Simulation summary

* Si(001) surface with a 2×1 surface unit cell and H termination, reaction GeH2(g) + H* → GeH3* (insertion in a surface bond) at a surface Si atom, surface cell area 2.36 nm²: ωB97M-V//r2SCAN+rVV10 (remark: not checked against measurements) energy barrier measured from the adsorbed state 0.45 eV, relative energy of the transition state (zero = separated reactants) -0.43 eV, E$_{a}$,rev 1.58 eV
* α-cristobalite SiO2(101) with 4.9 single silanols per nm², etch step (*O)3Zr(OH) + HCl(g) → (*O)3ZrCl + H2O(g) (HCl replacing OH; Zr in place of the reacting Si atom), 1.63 nm² cell: HSE06-D3(BJ)//r2SCAN+rVV10 with a CCSD(T) cluster correction (remark: r2SCAN+rVV10 missed its lab check on barriers; a higher saddle may lie on the way; the saddle covers only a later part of the step; the saddle may be that of another motion) reaction barrier relative to the initial structure of the pathway 0.36 eV, transition state energy E$_{TS}$ referenced to the free reactants -0.90 eV, effective barrier (largest energy rise from an earlier to a later state along the pathway, including desorption) 0.84 eV
* Si$_{0.5}$Ge$_{0.5}$(100)-(2×1) slab with every dimer atom bonded to a single F, etch step (*Si)GeF3 + HF(g) → *SiH + GeF4(g) (HF breaking the last Ge-Si back bond; once the site has reacted with 2 F2), site with one Ge atom initially bonded to three F (1.70, 1.74, 1.75 Å) and one Si (2.38 Å), 1.22 nm² surface cell: ωB97M-V//r2SCAN+rVV10 with a CCSD(T) cluster correction (remark: r2SCAN+rVV10 missed its lab check on barriers; one random arrangement of the alloy) energy barrier from the adsorbed state 2.43 eV, apparent activation barrier relative to the separated reactants 2.13 eV, reverse reaction barrier with the products still adsorbed 2.66 eV, overall activation energy with desorption included, taken as the largest climb from any state to a later one 2.43 eV
* β-phase Si$_{3}$N$_{4}$(0001) with surface group densities of 6.0 nm⁻² (NH$_{2}$) and 6.0 nm⁻² (NH), reaction N-SiH(NMe2)2* + N2H4 → N-SiH(NMe2)(NHNH2)* + HNMe2 (co-reactant's ligand exchange; following N-H* + SiH(NMe2)3 → N-SiH(NMe2)2* + HNMe2; the grafted Si is bonded to one NH of the surface), surface cell area 1.50 nm²: rev-vdW-DF2//r2SCAN+rVV10 (remark: r2SCAN+rVV10 missed its lab check on barriers; a higher saddle may lie on the way) energy barrier measured from the adsorbed state 1.52 eV, relative energy of the transition state (zero = separated reactants) 1.06 eV, reverse activation barrier measured from the adsorbed final state 1.25 eV, overall reaction barrier, maximum energy rise from any state to a subsequent state, including product desorption 1.52 eV
* bare Mo(110), reaction Mo(NMe2)4 → Mo(NMe2)3* + NMe2* (Mo(NMe2)4 = tetrakis(dimethylamido)molybdenum) at a full inhibitor layer of acetic acid (bound by AcOH → C2H3O* + O* + ½ H2; 3.9 per nm²), less one molecule per cell,, 1.54 nm² cell: optB88-vdW//r2SCAN+rVV10 (remark: not checked against measurements; its electronic state is in doubt; the adsorbed precursor is ionized, so this holds only at about one per cell) reaction barrier from the adsorbed state 0.42 eV
* otherwise hydrogen-terminated Ge(110) surface, reaction Si3H8(g) → SiH(SiH3)2* + H* (dissociative adsorption) at two bonded surface atoms (bare Ge and bare Ge), surface cell area 1.36 nm²: r2SCAN+rVV10 (remark: this method missed its lab check on barriers) energy barrier measured from the adsorbed state 0.70 eV, relative energy of the transition state (zero = separated reactants) 0.16 eV, E$_{a}$,rev 2.00 eV, max(E$_{j}$ − E$_{i}$) over all states i and later states j of the reaction path 0.70 eV
* H-covered 4H-SiC(0001) with bilayer steps, apart from the reacting sites, reaction SiHCl(g) → SiHCl* (addition to dangling bonds; the Si atom bridges the two sites) at two neighbouring atoms of a step's edge (bare C and bare C), surface cell area 2.62 nm²: RPBE//r2SCAN+rVV10 (remark: r2SCAN+rVV10 missed its lab check on barriers; a spin crossing wasn't calculated) energy barrier measured from the adsorbed state 0.03 eV, relative energy of the transition state (zero = separated reactants) -2.46 eV, E$_{a}$,rev 0.36 eV
* hydroxylated m-HfO$_{2}$($\bar{1}$11) (2.3 terminal OH nm⁻², 2.3 bridging OH nm⁻²), reaction O-H* + O-Hf(NEtMe)3* → (O)2Hf(NEtMe)2* + HNEtMe (later ligand exchange; following O-H* + Hf(NEtMe)4 → O-Hf(NEtMe)3* + HNEtMe; the grafted Hf is bonded to two O of the surface), surface cell area 1.31 nm²: ωB97M-V//r2SCAN+rVV10 (remark: r2SCAN+rVV10 missed its lab check on barriers; a higher saddle may lie on the way) activation energy 1.28 eV, reverse activation barrier measured from the adsorbed final state 0.55 eV, overall reaction barrier, maximum energy rise from any state to a subsequent state, including product desorption 1.75 eV
* bare W(110), reaction MoO2(acac)2 → MoO2(acac)* + acac* (MoO2(acac)2 = bis(acetylacetonato)dioxomolybdenum), 1.48 nm² cell: rev-vdW-DF2//r2SCAN+rVV10 (remark: r2SCAN+rVV10 missed its lab check on barriers; a higher saddle may lie on the way; other bonds change too; the adsorbed molecule has a nearly broken bond) reaction barrier from the adsorbed state 0.56 eV
* amorphous Al$_{2}$O$_{3}$ surface bearing 7.2 OH groups per nm², reaction [C4H10O3P]* + Mo(PhEt)2 → [C4H10O3P]Mo(PhEt)* + PhEt (Mo(PhEt)2 = bis(ethylbenzene)molybdenum) at a full inhibitor layer of butylphosphonic acid (bound by BuPO3H2 + OH* → PC4H10O3* + H2O; 5.4 per nm²), 1.11 nm² surface unit cell: rev-vdW-DF2//r2SCAN+rVV10 (remark: not checked against measurements; crowded by its periodic images; from a constrained structure, not a true saddle; one patch of a glass that a learned potential made; the constraint may raise the top; the reference layer relaxed to a lower form; the slab has a lower form) reaction barrier from the adsorbed state 4.12 eV
* bare TiN(100) slab, reaction Ta(NMe2)5 → Ta(NMe2)4* + NMe2* (Ta(NMe2)5 = pentakis(dimethylamido)tantalum), 1.16 nm² surface unit cell: r2SCAN+rVV10 (remark: this method missed its lab check on barriers; crowded by its periodic images) reaction barrier from the adsorbed state 1.30 eV, ΔE$_{TS}$ (vs. separated reactants) -0.69 eV
* hydroxylated wurtzite ZnO(0001) with 5.6 bridging OH/nm², reaction O-H* + ZnEt2 → O-ZnEt* + C2H6 (first ligand exchange), surface cell area 1.08 nm²: RPBE//r2SCAN+rVV10 (remark: r2SCAN+rVV10 missed its lab check on barriers; a barrierless path may exist; a higher saddle may lie on the way; the polar slab has an unscreened field) activation energy from an intermediate 0.78 eV, relative energy of the transition state (zero = separated reactants) 0.43 eV, reverse activation barrier measured from the adsorbed final state 1.20 eV
* hydroxylated m-ZrO$_{2}$($\bar{1}$11) surface (4.5 bridging OH/nm²), reaction HfCp(OMe)3 → Hf(C5H5)(OMe)2* + OMe* (with one of the surface's OH pulled off it and onto the Hf; HfCp(OMe)3 = (cyclopentadienyl)trimethoxohafnium), 1.33 nm² surface unit cell: rev-vdW-DF2//r2SCAN+rVV10 (remark: r2SCAN+rVV10 missed its lab check on barriers; includes a rearrangement of the surface) reaction barrier from the adsorbed state 1.15 eV